First-principles data

## trigonal Ga1 Ge2 Sc1 Te5 [P3m1]
HSE06 hybrid DFT results
computed bandgap energy: 0.00 eV

## hexagonal N2 W1 Zr1 [P-6]
LAK results
DOS within ~0.4 eV of E_F: 0.151 states/eV per atom

## orthorhombic Rh1 S1 Sb1 [Pmn21]
PET-MAD-S 1.6 (machine-learned potential) results
formation energy: -0.65 eV/atom

## rhombohedral Ge1 Hf1 Mg2 O6 [R3], 54% unlike-species pairs, R3 ordering
AM05 results
remark: doubtful: it includes the strain energy of another functional's geometry
formation energy: -2.58 eV/atom

## orthorhombic Hf1 S8 V1 Zr2 [C222]
DFT-LDA results
net magnetic moment μ: 0.08 μB per atom

## orthorhombic Ag1 Sb1 Te2 [Cmmm], with the lattice vectors of AuSbTe2
DFT-LDA results
DOS within ~0.2 eV of E_F: 0.419 states/eV per atom

## rhombohedral Cd2 S3 Se2 Zn3 [R3m]
DFT (PBEsol) results
remark: without LO-TO splitting
highest optical phonon frequency at Γ: 333 cm^-1

## orthorhombic ordered Ga0.4Al0.6N [Imm2], +2.25% [001]/[100] shear strain
DFT (PBEsol) results
conduction-band effective mass: 0.25 mₑ

## tetragonal O8 Pb5 Sn3 [I4mm]
rSCAN results
volume: 19.4 A^3/atom

## InGa3S4 [R3m]
rev-vdW-DF2 results
formation energy: -0.68 eV/atom

## trigonal Hf1 S6 Ta1 Zr1 [P3m1], under 1 GPa
rev-vdW-DF2 results
volume: 20.5 A^3/atom

## tetragonal Ca1 Cu2 Sn2 [P4/nmm]
SevenNet-0 (machine-learned potential) results
volume: 21.5 A^3/atom